{"compound": "Tm4Li3Te8 (0001) surface", "space_group": "P-3m1, No. 164", "method": "r²SCAN+rVV10", "surface formation energy [J/m2]": 0.38}
{"compound": "Li2ZnSnS4", "space_group": "Pc", "method": "TASK", "theoretical TASK band gap indirectness (E_dir − E_g) [eV]": 0.00}
{"compound": "Sn2Be2As3P", "space_group": "C2, No. 5", "method": "HSE06", "theoretical energy gap [eV]": 1.34}
{"compound": "MgBe2N2", "space_group": "P-3m1", "system": "neutral N vacancy", "method": "r2SCAN", "M_tot(with vacancy) − M_tot(pristine) [μ_B]": 1}
{"compound": "Mn2K3O8", "space_group": "R-3m, No. 166", "method": "r2SCAN", "remark": "the magnetic order is undecided", "maximum local magnetic moment [μ_B]": 0.42, "μ_0M_s [T]": 0.06, "absolute DOS spin polarization at E_F [%]": 100, "energy of the lowest non-ferromagnetic order relative to the ferromagnetic state [meV per magnetic atom]": 3}
{"compound": "AcTe", "space_group": "Fm-3m, No. 225", "method": "r²SCAN+rVV10", "V/N [Å^3/atom]": 37.2}
{"compound": "La4SiO2", "space_group": "R-3m, No. 166", "method": "r2SCAN", "modulus of rigidity (G) [GPa]": 18, "E [GPa]": 49}
{"compound": "Nb4TiC4", "space_group": "Cm, No. 8", "method": "r2SCAN", "formation enthalpy [eV per atom]": -0.74}
{"compound": "GaInBa2O5", "space_group": "Imma, No. 74", "method": "HSE06 with spin-orbit coupling where it matters, over all directions", "CBM effective mass [mₑ]": 0.29}
{"compound": "Bi5PS6 (001) surface", "space_group": "C2/m, No. 12", "method": "r2SCAN", "surface formation energy [J/m2]": 0.08}
{"compound": "RhSc7Au8S16", "space_group": "R-3m, No. 166", "method": "r²SCANh", "net spin moment [μB per atom]": 0.00}
{"compound": "wurtsalt ZnZrN2", "space_group": "P3m1", "method": "r²SCAN+rVV10", "mass density [g/cm^3]": 6.29, "formation energy with respect to competing phases [meV/atom]": -53, "atomization energy per atom [eV per atom]": 5.49}